At the HSE06 on r2SCAN geometries level, an H atom (neighbours Ga at 1.59 Å (which has 3 O), Zn at 2.13 Å (4 O), In at 2.21 Å (5 O); nearest O at 2.62 and 2.69 Å) at an O vacancy holding one H (charge -1; as H on metal; the missing O was bonded to 2 In, 1 Ga and 1 Zn; nearest metals Ga at 1.8 Å, Zn at 1.9 Å, In at 2.3 Å, In at 3.5 Å and In at 3.6 Å) in melt-quenched amorphous InGaZnO4 (quench rate 270 K/ps) (remark: such values missed their lab check, which had only other elements; a learned potential made the glass; metals trap two of the electrons, and in HSE06 such forms are almost never as stable as charge +1; includes a lasting rearrangement of the glass) shows a quadrupole coupling C_Q of ²H of 0.070 MHz and a field-gradient asymmetry η of 0.25.